formula	symmetry	system	method	result
TaN(10-10) surface	P63/mmc, No. 194	10.2 Å film	DFT (PBEsol)	electronic density of states near the Fermi level (within about 0.2 eV) 0.412 states/eV per atom
RuTi	-	(110)-oriented film, about 9 Å thick	DFT (LDA)	electronic density of states near the Fermi level (within about 0.2 eV) 0.726 states/eV per atom
VSn2S2Se4	C2/m, No. 12	-	MS2	electronic density of states near the Fermi level (within about 0.2 eV) 0.405 states/eV per atom; spin polarisation of the electronic states near the Fermi level 56.78 %; largest atomic spin magnetic moment 1.423 μB
TiWN2(11-20) surface	P-6m2, No. 187	5.7 Å film	DFT (PBEsol)	electronic density of states near the Fermi level (within about 0.2 eV) 0.763 states/eV per atom
TiGaSb(100) surface	Fdd2, No. 43	5.3 Å film	DFT (PBEsol)	electronic density of states near the Fermi level (within about 0.2 eV) 0.790 states/eV per atom
L10 CoPt(110) surface	P4/mmm, No. 123	9.4 Å film	DFT (PBE)	electronic density of states near the Fermi level (within about 0.2 eV) 1.391 states/eV per atom; spin polarisation of the electronic states near the Fermi level -70.06 %; largest atomic spin magnetic moment 2.022 μB
RhCo(001) surface	C2/m, No. 12	3.9 Å film	DFT (r2SCAN)	electronic density of states near the Fermi level (within about 0.2 eV) 0.961 states/eV per atom; spin polarisation of the electronic states near the Fermi level -43.34 %; largest atomic spin magnetic moment 2.202 μB
D022-TiGa3(100) surface	I4/mmm, No. 139	5.7 Å film	DFT (PBE)	electronic density of states near the Fermi level (within about 0.2 eV) 0.812 states/eV per atom
Mo2Co2Ni	I4/mmm	-	DFT (LDA)	electronic density of states near the Fermi level (within about 0.2 eV) 1.222 states/eV per atom; spin polarisation of the electronic states near the Fermi level -46.86 %; largest atomic spin magnetic moment 0.890 μB
Mg2Zn(001) surface	C2/c, No. 15	5.0 Å film	DFT (LDA)	electronic density of states near the Fermi level (within about 0.2 eV) 0.465 states/eV per atom
TaSi2	-	(001)-oriented film, about 8 Å thick, with Ge for the outermost Si	PBE+SOC	electronic density of states near the Fermi level (within about 0.2 eV) 0.542 states/eV per atom
ordered NiGe0.5Si0.5(100) surface	P21, No. 4	18.2 Å film	RPBE	electronic density of states near the Fermi level (within about 0.2 eV) 0.381 states/eV per atom